First-principles data

InGa3Al3Sb7 (Imm2), neutral Ga interstitial, 28-atom cell, from the pure elements
functional: GGA-PBEsol
ΔEf: 1.38 eV

CoNbRu₃Ti₃ (Amm2, no. 38), neutral Co monovacancy, 32-atom simulation cell, with respect to the elemental phases
functional: PET-OMat-S (machine-learned potential)
ΔEf: 1.36 eV